First-principles data

PdMg4 [No. 88] / r2SCAN / number of electrons in occupied 4d states per Pd atom 9.7 / occupied Pd 4d band center relative to the Fermi level -3.51 eV
hilgardite-1A (Ca2B5O9Cl·H2O) [No. 1] / r2SCAN / number of electrons in occupied 3p states per Cl atom 5.7 / Cl 3p-band center vs. VBM (occupied states) -1.32 eV
Li3ClF2 [Immm] / r2SCAN / number of electrons in occupied 3p states per Cl atom 5.7 / Cl 3p-band center vs. VBM (occupied states) -1.14 eV / number of electrons in occupied 2p states per F atom 5.8 / F 2p-band center vs. VBM (occupied states) -3.09 eV
C8H14O2N2 [No. 2] / r2SCAN+rVV10 / number of electrons in occupied 2p states per N atom 3.8 / N 2p-band center vs. VBM (occupied states) -5.15 eV
PdNiY6 [No. 26] / r2SCAN / number of electrons in occupied 4d states per Y atom 2.0 / occupied Y 4d band center relative to the Fermi level -1.28 eV / number of electrons in occupied 3d states per Ni atom 8.9 / occupied Ni 3d band center relative to the Fermi level -2.02 eV / number of electrons in occupied 4d states per Pd atom 9.2 / occupied Pd 4d band center relative to the Fermi level -3.73 eV
Pt3NiGe2 [No. 72] / r2SCAN / number of electrons in occupied 3d states per Ni atom 8.9 / occupied Ni 3d band center relative to the Fermi level -2.18 eV / number of electrons in occupied 5d states per Pt atom 9.0 / occupied Pt 5d band center relative to the Fermi level -3.89 eV / number of electrons in occupied 4s states per Ge atom 1.4 / occupied Ge 4s band center relative to the Fermi level -10.20 eV
Y2Fe3Al [P63/mmc] / r2SCAN / number of electrons in occupied 4d states per Y atom 2.3 / occupied Y 4d band center relative to the Fermi level -1.71 eV / number of electrons in occupied 3d states per Fe atom 6.7 / occupied Fe 3d band center relative to the Fermi level -2.16 eV / number of electrons in occupied 3p states per Al atom 2.6 / occupied Al 3p band center relative to the Fermi level -2.28 eV
Nb3TaTi2 [No. 2] / r2SCAN / number of electrons in occupied 3d states per Ti atom 2.8 / occupied Ti 3d band center relative to the Fermi level -1.22 eV / number of electrons in occupied 5d states per Ta atom 4.0 / occupied Ta 5d band center relative to the Fermi level -1.68 eV / number of electrons in occupied 4d states per Nb atom 4.4 / occupied Nb 4d band center relative to the Fermi level -1.63 eV
Ca2Rb2CsCl7 [No. 139] / r2SCAN+rVV10 / number of electrons in occupied 5p states per Cs atom 6.0 / Cs 5p-band center vs. VBM (occupied states) -5.97 eV / number of electrons in occupied 4p states per Rb atom 6.0 / Rb 4p-band center vs. VBM (occupied states) -8.57 eV / number of electrons in occupied 3p states per Cl atom 5.8 / Cl 3p-band center vs. VBM (occupied states) -0.97 eV
Zn2Ni5GeB2 [No. 127] / r2SCAN / number of electrons in occupied 3d states per Ni atom 8.9 / occupied Ni 3d band center relative to the Fermi level -2.56 eV / number of electrons in occupied 3d states per Zn atom 10 / occupied Zn 3d band center relative to the Fermi level -7.74 eV / number of electrons in occupied 4s states per Ge atom 1.5 / occupied Ge 4s band center relative to the Fermi level -10.04 eV
FeTi3(PO4)6 [R3] / r2SCAN+U / number of electrons in occupied 2p states per O atom 4.9 / O 2p-band center vs. VBM (occupied states) -2.87 eV
Co2Y2SiC [No. 71] / r2SCAN / number of electrons in occupied 4d states per Y atom 2.0 / occupied Y 4d band center relative to the Fermi level -2.75 eV / number of electrons in occupied 3d states per Co atom 7.9 / occupied Co 3d band center relative to the Fermi level -2.31 eV / number of electrons in occupied 3p states per Si atom 3.1 / occupied Si 3p band center relative to the Fermi level -3.48 eV
GaIn2I5 [No. 8] / r2SCAN+rVV10 / number of electrons in occupied 5p states per I atom 5.2 / I 5p-band center vs. VBM (occupied states) -2.14 eV
LiCr2AsO6 [R3] / r2SCAN+U / number of electrons in occupied 3d states per Cr atom 4.1 / Cr 3d-band center vs. VBM (occupied states) -2.22 eV / number of electrons in occupied 4s states per As atom 0.7 / As 4s-band center vs. VBM (occupied states) -9.98 eV / number of electrons in occupied 4p states per As atom 1.1 / As 4p-band center vs. VBM (occupied states) -6.31 eV
Zn(H2PO2)2 (zinc hypophosphite) [No. 51] / r2SCAN+rVV10 / number of electrons in occupied 2p states per O atom 5.1 / O 2p-band center vs. VBM (occupied states) -2.75 eV
C4H14Na2O9S4 [No. 7] / r2SCAN+rVV10 / number of electrons in occupied 3p states per S atom 2.7 / S 3p-band center vs. VBM (occupied states) -3.60 eV